First-principles data

With PBEsol, we obtain for a lone Cu ad-atom directly on AlN(10-10), with no layer in between (unreacted on the surface) (remark: the same calculation in r2SCAN+rVV10 missed its lab check) a binding energy relative to the free atom (positive = bound) of 2.39 eV.

Calculations on hexafluoroacetylacetone (enol) adsorbed on NH2/NH-terminated amorphous Si3N4 (4.3 NH2/nm², 4.3 NH/nm²) (1.16 nm² supercell) with rev-vdW-DF2//r²SCAN+rVV10 (remark: not checked against measurements; one patch of a glass that a learned potential made; the slab has a lower form) yield a molecular adsorption energy, E(surface + molecule) − E(surface) − E(molecule) of -0.73 eV.

With PBE0-D3(BJ)//ωB97X-D3(BJ), we obtain for the gas-phase conversion of MoF5 to Mo(SiH3)F4 via silylation by Si2H6 with release of SiH3F (remark: not checked against measurements) an enthalpy of reaction at 298 K of -50.6 kJ mol⁻¹.

Calculations on an In atom (neighbours O at 2.16, 2.19, 2.21, 2.21, 2.25 and 2.31 Å; nearest metal Zn at 3.04 Å; 4.95 Å from the defect) at an O vacancy holding one H (charge 0; as H on metal; the missing O was bonded to 1 In and 3 Zn; nearest metals Zn at 1.7 Å, In at 1.9 Å, Zn at 2.1 Å, Zn at 2.6 Å and Zn at 3.5 Å) in amorphous multicomponent oxide with In, Ga and Zn cations in a mole ratio of 1:1:2 with LAK on r²SCAN geometries (remark: not checked against measurements; a learned potential made the glass; it may ionize in a larger cell; the isotropic part lacks core polarization; this form is never the stable one in HSE06) yield a ¹¹⁵In hyperfine tensor average (A_xx + A_yy + A_zz)/3 of 133 MHz, a principal hyperfine parameter A_ii of ¹¹⁵In (smallest in magnitude) of 130 MHz, a principal ¹¹⁵In hyperfine coupling constant of intermediate magnitude of 131 MHz and a principal ¹¹⁵In hyperfine coupling constant of greatest magnitude of 139 MHz.

Calculations on the reaction TiCpCl3* → Ti(cyclo[CCHCHCHCH])Cl3* + H* on Al-terminated Al3Ti(110) with harmonic transition-state theory on RPBE//rev-vdW-DF2 yield a log10 of the forward rate coefficient in s⁻¹ at 200 °C of -3.6, a log10 of the forward rate coefficient in s⁻¹ at 300 °C of -0.8, a log10 of the forward rate coefficient in s⁻¹ at 400 °C of 1.1, a 300 °C reverse rate constant per site at unit coverages, log10(k/s⁻¹) of 2.3 and a log₁₀ of the surface reaction probability per collision from the gas phase at 300 °C of -17.2.

Calculations on the gas-phase dissociative ionization e⁻ + HfCpH → HfH + Cp⁺ + 2 e⁻ with ωB97M-V//ωB97X-D3(BJ) (remark: not checked against measurements; a ground state's spin is unsure; spin-contaminated; a structure keeps a stray imaginary mode) yield a thermochemical reaction threshold ΔE(0 K) of 12.86 eV.

With DD-PBE0 on r²SCAN+rVV10 geometries, we obtain for the rutile polymorph of TiO2 ((110) film clamped to the lattice of IrO2, space group Cmm2) (remark: not checked against measurements) a calculated band gap E_g of 3.35 eV.

With ωB97X-D3(BJ), we obtain for gaseous Si(nPr)(OMe)2⁻ (singlet, anion of: dimethoxo(propyl)silicon) a center-to-ligand Si-C separation of 1.948 Å, a center-to-ligand Si-O separation of 1.748 Å, a smallest C–Si–O bond angle of 93 degrees, a maximum bond angle θ(C-Si-O) of 100 degrees and an O–Si–O angle of 100 degrees.